DFT results

Crystal & Symmetry & System & Method & Remark & CBM depth below vacuum [eV] \\
\hline
ordered GeS0.5Te0.5 & Pmc2_1, No. 26 & sheet, layer count 2 & SG4 & doubtful & 3.43 \\
GeTe2 & I-42d & (110) surface, 8.2 Å film & DFT (PBEsol) & - & 4.14 \\
ordered Mg0.5Cd0.5S & Pmc2_1, No. 26 & (010) slab, 14.1 Å thick film & r2SCAN+rVV10 & - & 3.95 \\
FrZnBi & P-6m2, No. 187 & (11-20) slab, 4.7 Å thick film & optPBE-vdW & - & 2.55 \\
LiAuH2 & R-3m, No. 166 & (11-20) slab, 14.1 Å thick film & optB86b-vdW & doubtful: the k-points may have missed a band edge, or a crossing of bands & 4.07 \\
Pb3Zn2S5 & C2/m & (010) surface, 4.1 Å film & rev-vdW-DF2 & - & 3.82 \\
ordered Ga0.6Al0.4As0.6Sb0.4 & Cm, No. 8 & (010) slab, 8.3 Å thick film & HISS+SOC & - & 3.86 \\
CaMnCl6 & - & neutral Ca monovacancy (V(Ca)) in a sheet, 32-atom host supercell & HSE06 hybrid DFT & - & 7.84 \\
PbCdSnTe3 & Imm2, No. 44 & (100) slab, 8.8 Å thick film & DFT-LDA & - & 4.49 \\
β1-potassium hexafluorouranate(IV) & - & (10-10) slab, 5.7 Å thick film & HSE06 hybrid DFT & - & 1.39 \\
6H-plumbous iodide & - & sheet, layer count 2 & rev-vdW-DF2 & - & 4.07 \\
CuBSSe & Cc, No. 9 & (010) slab, 14.4 Å thick film & DFT (PBEsol) & - & 4.03 \\